First-principles data

wurtzite BeO in P6$_3$mc, hexagonal, lanthanum-for-beryllium substitution, defect charge +1, conc. 1E20 cm-3, w/o free-carrier scattering, directional avg. / HSE06 (partly with r²SCAN force constants) + T-matrix and Boltzmann transport (remark: the same calculation in r2SCAN missed its lab check on dopants that give free carriers; the defect's scattering is probably a little low) / LTC at room temperature with the defect modelled solely by changes in interatomic force constants: 139 W/(m·K)
alpha-Ga2O3 in R-3c, La on Ga's site, neutral, La relaxed off the site, 1e20 defects/cm³ / PBEsol (partly with r²SCAN force constants) + T-matrix and Boltzmann transport (remark: the same calculation in r2SCAN missed its lab check; the change in the bonds probably reaches beyond the atoms calculated) / lattice thermal conductivity perpendicular to the c axis at room temperature: 12.6 W/(m·K) / lattice thermal conductivity along the c axis at room temperature: 12.6 W/(m·K)
4H-SiC, cadmium-for-silicon substitution, hexagonal Si position in the 4H lattice, charge q = +1, 3 unpaired e⁻, free-carrier scattering omitted, directional avg. / HSE06 (partly with r²SCAN force constants) + T-matrix and Boltzmann transport (remark: the same calculation in r2SCAN missed its lab check on dopants that give free carriers; the defect's scattering is probably a little low; leaves out scattering by the defect's spin or reorientation; from a small supercell, whose images affect the defect strongly) / k$_L$ (300 K, defect conc. 1e17 cm⁻³): 465 W/(m·K) / κ$_{ph}$ (T = 300 K, n$_{def}$ = 1 × 10¹⁸ cm⁻³): 433 W/(m·K) / κ$_{lat}$(300 K) at a defect concentration of 1×10¹⁹ cm⁻³: 335 W/(m·K) / k$_{ph}$ (300 K, defect conc. 1e20 cm⁻³): 161 W/(m·K)
α-Al$_2$O$_3$ in R$\bar{3}$c, rhombohedral, nickel interstitial defect, direction-averaged, at a neutral defect density of 1e20 cm^-3 / HSE06 (partly with r²SCAN force constants) + T-matrix and Boltzmann transport (remark: the same calculation in r2SCAN missed its lab check) / κ$_{ph}$ at room temperature for a 20 nm phonon-boundary scattering length: 10.4 W/(m·K) / κ$_{ph}$ at room temperature for a 100 nm phonon-boundary scattering length: 15.4 W/(m·K) / κ$_{ph}$ at room temperature for a 1000 nm phonon-boundary scattering length: 20.6 W/(m·K)
wurtzite AlN, cerium-for-aluminum substitution, charge state 0, 1 unpaired electron, defect density 1e20 cm⁻³, isotropic average / PBEsol (partly with r²SCAN force constants) + T-matrix and Boltzmann transport (remark: the same calculation in r2SCAN missed its lab check; leaves out scattering by the defect's spin or reorientation; sensitive to a small gap between the defect's levels) / κ$_{ph}$ at room temperature for a 20 nm phonon-boundary scattering length: 27.0 W/(m·K) / κ$_{ph}$ at room temperature for a 100 nm phonon-boundary scattering length: 52.6 W/(m·K) / κ$_{ph}$ at room temperature for a 1000 nm phonon-boundary scattering length: 75.0 W/(m·K)
wurtzite GaN, niobium-for-gallium substitution, defect charge +1, spin moment 1 μ$_B$, scattering by free carriers excluded, direction-averaged / PBEsol (partly with r²SCAN force constants) + T-matrix and Boltzmann transport (remark: the same calculation in r2SCAN missed its lab check on dopants that give free carriers; the defect's scattering is probably a little low; leaves out scattering by the defect's spin or reorientation; from a small supercell, whose images affect the defect strongly; sensitive to a small gap between the defect's levels) / k$_L$ (300 K, defect conc. 1e17 cm⁻³): 224 W/(m·K) / κ$_{ph}$ (T = 300 K, n$_{def}$ = 1 × 10¹⁸ cm⁻³): 218 W/(m·K) / κ$_{lat}$(300 K) at a defect concentration of 1×10¹⁹ cm⁻³: 187 W/(m·K) / k$_{ph}$ (300 K, defect conc. 1e20 cm⁻³): 104 W/(m·K) / k$_L$ (300 K, defect conc. 1e21 cm⁻³): 33.2 W/(m·K)
diamond-cubic Ge in Fd-3m, Ni on Ge's site, neutral / PBEsol (partly with r²SCAN force constants) + T-matrix and Boltzmann transport (remark: the same calculation in r2SCAN missed its lab check; rough, as its electronic state depends on the k-points; the host's gap nearly or wholly closes in this functional; rough, as an atom is too loosely held to be harmonic; the force constants are rough) / k$_L$ (300 K, defect conc. 1e17 cm⁻³): 48.7 W/(m·K) / κ$_{ph}$ (T = 300 K, n$_{def}$ = 1 × 10¹⁸ cm⁻³): 44.3 W/(m·K) / κ$_{lat}$(300 K) at a defect concentration of 1×10¹⁹ cm⁻³: 33.7 W/(m·K) / k$_{ph}$ (300 K, defect conc. 1e20 cm⁻³): 16.5 W/(m·K) / k$_L$ (300 K, defect conc. 1e21 cm⁻³): 4.73 W/(m·K)
zincite (ZnO), iron interstitial defect, charge state +3, 5 unpaired electrons, free-carrier scattering neglected, defect concentration 1 × 10²⁰ cm⁻³ / r²SCAN + T-matrix and Boltzmann transport (remark: this method missed its lab check on dopants that give free carriers; the defect's scattering is probably a little low; leaves out scattering by the defect's spin or reorientation) / lattice thermal conductivity perpendicular to the c axis at room temperature: 19.9 W/(m·K) / lattice thermal conductivity along the c axis at room temperature: 20.5 W/(m·K)
beta-Si$_3$N$_4$, rhodium-for-silicon substitution, +1 charge state, excluding phonon scattering by free carriers, isotropic average / r²SCAN + T-matrix and Boltzmann transport (remark: this method missed its lab check on dopants that give free carriers; the defect's scattering is probably a little low; may not be converged in the phonon mesh; rough, as it's largely extrapolated to long waves; this method makes the pure crystal's conductivity far too high) / k$_L$ (300 K, defect conc. 1e21 cm⁻³): 21.3 W/(m·K)
m-HfO$_2$, phosphorus-for-oxygen substitution, O site with CN = 3, P off-center, q = -1, defect conc. 1E20/cm3, excl. free-carrier scattering, direction-averaged / HSE06 (partly with r²SCAN force constants) + T-matrix and Boltzmann transport (remark: the same calculation in r2SCAN missed its lab check on dopants that give free carriers; the host's anharmonic force constants fit less well than usual) / phonon thermal conductivity at room temperature with the defect's mass mismatch but unchanged force constants: 12.9 W/(m·K)
cubic diamond (C), substitutional beryllium dopant, charge state +1, 3 unpaired electrons, free-carrier scattering neglected, defect concentration 1 × 10²⁰ cm⁻³ / HSE06 (partly with r²SCAN force constants) + T-matrix and Boltzmann transport (remark: the same calculation in r2SCAN missed its lab check on dopants that give free carriers; leaves out scattering by the defect's spin or reorientation; from a small supercell, whose images affect the defect strongly) / phonon thermal conductivity at room temperature with the defect's mass mismatch but unchanged force constants: 2430 W/(m·K) / LTC at room temperature with the defect modelled solely by changes in interatomic force constants: 948 W/(m·K)
monoclinic ZrO$_2$ in P2$_1$/c, monoclinic, vacancy on O's site, threefold O site, neutral charge state, defect density 1e20 cm⁻³, lattice vectors chosen so that a < b < c / HSE06 (partly with r²SCAN force constants) + T-matrix and Boltzmann transport (remark: the same calculation in r2SCAN missed its lab check; the change in the bonds probably reaches beyond the atoms calculated; the host's anharmonic force constants fit less well than usual; a lower structure may have been missed; this charge state may not be the stable one) / lattice thermal conductivity κ$_{lat}$ in the [100] direction at room temperature: 9.81 W/(m·K) / κ$_L$ along b at room temperature: 10.4 W/(m·K) / lattice thermal conductivity perpendicular to the ab plane at room temperature: 8.54 W/(m·K)